We ran r²SCAN+rVV10//rev-vdW-DF2 on Al(CH3)3 adsorbed on Mo(110) (remark: the same calculation in rev-vdW-DF2 missed its lab check; some starts fell apart, so it may be short-lived) and found that its adsorption energy (negative values indicate binding) is -2.17 eV and its ΔE_f (vs. Al(s), CH₄(g), H₂(g)) is 0.01 eV. We ran r2SCAN on a Ga atom (bonded to 4 O; 2.60 Å from the defect) at interstitial H (charge -1; as a hydroxyl; nearest metals In at 2.6 Å, Ga at 2.6 Å, Ga at 3.1 Å, In at 3.3 Å and Ga at 3.4 Å) in a-InGaZnO₄ at a low density of 5.53 g/cm³ (remark: such values missed their lab check; a learned potential made the glass; metals trap two of the electrons, and in HSE06 such forms are almost never as stable as charge +1) and found that its nuclear quadrupole coupling constant C_Q of ⁷¹Ga is -21.0 MHz and its EFG asymmetry parameter η is 0.76. When an N atom (bonded to 2 C and Zr; one of 2 alike) of intact adsorbed Zr(NMe2)4 on clean (110)-oriented NiAl surface (at a coverage of 1.08/nm²) is calculated with PBEsol ΔSCF on r²SCAN+rVV10 geometries (remark: not checked against measurements; the hole is probably overscreened in this small cell), the ΔE_B(N 1s) relative to N bound to 2 C and Zr in TDMAZr vapor, vacuum-referenced by adding the adsorbate-free surface's work function is 0.05 eV. We ran HSE06 ΔSCF on a Si atom (bonded to 4 O at 1.61 to 1.64 Å; 5.7 Å into the amorphous SiO2 from the interface) in a stack of m-phase HfO₂(001) on an amorphous SiO₂ layer (remark: atoms' shifts narrowly missed their lab check; one small model of the interface; the frozen core made Si's shifts 12% too large in test molecules) and found that its Si 2p core-electron binding energy shift (ΔCEBE), with the a-SiO₂ interior average set to zero is 0.21 eV. When the reaction Si2H5* + H* → SiH2* + SiH4(g) (elimination from an adsorbed fragment; the group's SiH3 leaves with the other site's H) at two neighbouring rebonded atoms at a step's foot (Si-Si2H5 and Si-H) on stepped Si(001)-(2×1) with rebonded SB steps, H-terminated except at the reaction site (4.73 nm² surface cell) is calculated with rev-vdW-DF2//r²SCAN+rVV10 (remark: not checked against measurements), the E_a is 2.49 eV and the backward barrier from the adsorbed products is 1.56 eV. When costibite CoSbS (r²SCAN geometry, a < b < c setting) is calculated with r²SCAN with spin–orbit coupling + Boltzmann transport with a constant mean free path (remark: not checked against measurements; its Fermi surface is small, so slight doping could change this greatly; it has a gap, or nearly one, in some functional, so may be no metal), the transverse ordinary magnetoresistance Δρ/ρ_0 (three-axis mean, B × mean free path = 100 T·nm) is 3.1 %, the transverse ordinary magnetoresistance Δρ/ρ_0 (three-axis mean, B × mean free path = 1000 T·nm) is 190 %, the relative resistivity change from orbital motion in a longitudinal magnetic field, averaged over three axes at Bℓ = 100 T nm is 0.13 % and the relative resistivity change from orbital motion in a longitudinal magnetic field, averaged over three axes at Bℓ = 1000 T nm is 1.6 %. When the band of the bend of SiH bonded to three C (2 modes per cell) at the reacting site before the step SiH3(g) + H* → SiH4(g) (at a surface Si atom) on H-covered 4H-SiC(0001) (1.0 nm² cell) is calculated with r²SCAN+rVV10 (remark: not checked against measurements; less sure, as it couples to atoms that were held), the absolute IR intensity A per cell (E-field perpendicular to the surface) is 0.0 km/mol. When the V_Al defect in Al₂Sc (Fd3̄m) is calculated with r2SCAN (remark: this method missed its lab check on diffusion in compounds), the E_mig is 0.62 eV and the sum of defect formation energy and migration barrier, stoichiometric crystal at 300 °C is 2.23 eV. We ran r²SCAN+rVV10//rev-vdW-DF2 on CCHCCHCHCC on Ru(101̄1) (remark: the same calculation in rev-vdW-DF2 missed its lab check) and found that its formation energy w.r.t. CH₄(g) + H₂(g) is 6.84 eV. We ran rev-vdW-DF2//r²SCAN+rVV10 on the reaction O-H* + MoCp2H2 → O-MoH2(C5H5)* + CpH (MoCp2H2 = bis(cyclopentadienyl)dihydridomolybdenum) on amorphous WO₃ with an OH density of 4.1 nm⁻², as a model of native W oxide (1.46 nm² supercell) (remark: r2SCAN+rVV10 missed its lab check on barriers; one patch of a glass that a learned potential made) and found that its activation barrier relative to the adsorbed state is 0.90 eV and its energy of the transition state with respect to the separated reactants is -0.32 eV. We ran ωB97M-V//PBE0-D3(BJ) on the gas-phase reaction BMe2(OMe) → BMe(OMe) + Me (remark: not checked against measurements) and found that its reaction enthalpy for bond cleavage at 298 K is 437.0 kJ/mol, its Δ_rG (298 K, 1 bar) is 388 kJ/mol, its Δ_rG (500 K, 1 bar) is 354 kJ/mol and its Δ_rG (700 K, 1 bar) is 321 kJ/mol. When the protonolysis reaction TiF₄ + (CH₃)₂NNH₂ → Ti(CH₃N(CH₃)NH)F₃ + HF in the gas phase is calculated with CCSD(T)//ωB97X-D3(BJ) (remark: the same calculation in ωB97M-V missed its lab check on activation energies; the saddle lies below the separated products; its basis overbinds saddles with such heavy atoms, so the barrier is probably too low), the activation enthalpy ΔH‡ at 298 K for the singlet pathway from isolated reactants is 8.0 kJ/mol. We ran LC-ωPBE-D3(BJ)/SMD//B3LYP-D4 with no outer waters on the aqueous conversion of [Al(C2HO4)(H2O)4]²⁺ (octahedral, singlet, ligand bound by 2 carboxyl O, protonated at carboxyl O) to [Al(C2HO4)(H2O)5]²⁺ (octahedral, singlet, ligand bound by 1 carboxyl O, protonated at carboxyl O) (balanced by liquid water; ligand, in any protonation state: oxalate) (remark: not checked against measurements) and found that its standard Gibbs free energy change at 25 °C is 1.3 kJ/mol. When the band of the rock of NH2 bonded to Si (the higher in wavenumber of 2 such; one mode per cell) at the reacting site after the step N-H* + SiMe3(NMe2) → N-SiMe2(NMe2)* + CH4 on β-Si₃N₄(0001) with NH₂ and NH coverages of 6.0 and 6.0 nm⁻² (cell area 1.5 nm²) is calculated with rev-vdW-DF2 (remark: such values missed their lab check in r2SCAN+rVV10; the product may have lower forms), the ω_harm is 888 cm^-1. When the removal of one surface atom as Al(g) on initially clean Al(110) after adsorption of 2.2 I atoms per nm² (0.90 nm² surface cell) is calculated with r²SCAN+rVV10 (remark: not checked against measurements; an upper bound), the E_rem, lowest value among the sites found, any ligands sourced from the surface is 3.95 eV. When an In atom (neighbours O at 2.05, 2.06 and 2.11 Å; nearest metal In at 3.09 Å; 2.18 Å from the defect) at an O vacancy (charge +1; the missing O was bonded to 4 In; nearest metals In at 2.1 Å, In at 2.2 Å, In at 2.3 Å, In at 2.7 Å and Ga at 3.6 Å) in In-Ga-O in the amorphous phase (In:Ga at. ratio 2:1) is calculated with HSE06 on r²SCAN geometries (remark: not checked against measurements; a learned potential made the glass; this method's Ga and In couplings were 30 to 70% too small in two measured radicals; the isotropic part lacks core polarization; this form is never the stable one in HSE06), the ¹¹⁵In hyperfine tensor average (A_xx + A_yy + A_zz)/3 is 1178 MHz, the principal ¹¹⁵In hyperfine coupling constant of least magnitude is 1117 MHz, the principal value of A(¹¹⁵In) with the second-largest magnitude is 1123 MHz and the strongest principal hyperfine coupling to the indium-115 nucleus is 1295 MHz.